Computed values

We ran r2SCAN on Ca3Al2Si3O12 garnet and found that its r2SCAN high-frequency relative permittivity is 3.05.
When double perovskite Ba2ZnWO6 is calculated with r2SCAN, the r2SCAN high-frequency relative permittivity is 4.57.
When CuZn2InS4 (I-4) is calculated with r2SCAN, the r2SCAN high-frequency relative permittivity is 6.48.
When SrTiTeO6 (P-31c, #163) is calculated with r2SCAN, the r2SCAN high-frequency relative permittivity is 3.74.